Computed values

With GFN1-xTB (tight binding), we obtain for SnGeSi4N8 (space group Pm) (-0.5% uniaxial strain along [100]) a hole effective mass (harmonic mean over directions) of 2.452 m0, a strain energy per atom of 0.164 meV per atom and a σ_uniaxial (tensile > 0) of -0.897 GPa.
With r²SCAN, we obtain for the W-Ir compound W3Ir (space group Pm-3n) (using the V3Ir cell parameters) an average nearest-neighbor distance ⟨dNN⟩ of 2.451 angstrom and a ⟨d⟩ from the W site to its 14 NNs of 2.767 angstrom.